Formula  Space group  Case  Theory  Remark  Result
trigonal SrCaZn2Si2  No. 164  neutral Zn_Si center, vs. pure elements, 24 atoms/cell  DFT-PBEsol  -  formation enthalpy 1.0 eV
trigonal MnS2O6F2  No. 147  2D form, 2-layer  LDA+U  -  energy of cleavage 0.3 J/m^2
rhombohedral FeCo4Ni2  No. 160  -  DFT (r2SCAN)  -  magnetization M 1.6 μB/atom
cubic Cd6SnO8  No. 225  neutral v_O center (5-fold site), 30-atom supercell  DD-RSH-CAM  -  calculated widest band gap in the vicinity of the Fermi level 0.701 eV; calculated ε(lowest unoccupied) − ε(highest occupied) 0.701 eV
orthorhombic AgAl  No. 42  Pb_Ag center (site 2 of 4), sublattice concentration 1/12  MS-B86bl  doubtful: it includes the strain energy of another functional's geometry  substitutional energy 1.3 eV
monoclinic Si2CGe(010) surface  No. 8  film thickness 5.0 Å  DFT-PBEsol  -  mean density of states in a window of roughly ±0.2 eV centred on EF 0.283 states/eV per atom
trigonal GaAlB2N4  No. 156  Pb_Ga center (site 2 of 2), 12.5% Pb substitution  hybrid DFT (HSE06)  doubtful  calculated widest band gap in the vicinity of the Fermi level 1.162 eV
orthorhombic Zr4AlN2  No. 63  neutral v_Zr center (3-fold site), 28-atom supercell  DFT (r2SCAN)  -  mean density of states in a window of roughly ±0.4 eV centred on EF 0.380 states/eV per atom
Pt3Cu4  R3  -  SCAN+rVV10  doubtful: it includes the strain energy of another functional's geometry  E_f -0.1 eV per atom
trigonal Cs3Cl2Br(11-20) surface  No. 164  film thickness 12.4 Å  hybrid DFT (HSE06)  -  calculated Eg 4.9 eV
tetragonal Cu3AsS4  -  Pb_As center, sublattice concentration 1/4  DFT (r2SCAN)  -  substitutional energy -0.2 eV
tetragonal Cs2PdI2Cl4(100) surface  No. 139  film thickness 4.0 Å  HISS  -  electron affinity 4.7 eV
Cu2SiTe3  Imm2  (100) surface, 6.3 Å film  r2SCAN+SOC  -  calculated Eg 0.0 eV
tetragonal Cu2SiTe4  No. 121  neutral v_Cu center, vs. pure elements, 35 atoms/cell  vdW-DF3-opt1  doubtful: it includes the strain energy of another functional's geometry  formation enthalpy 0.7 eV
K2UO4  I4/mmm  (001) surface, 6.6 Å film  SevenNet-0 (machine-learned potential)  -  specific surface energy 0.2 J/m^2
rhombohedral VCo2Si3  No. 160  -  hybrid DFT (HSE06)  -  mean density of states in a window of roughly ±0.4 eV centred on EF 0.300 states/eV per atom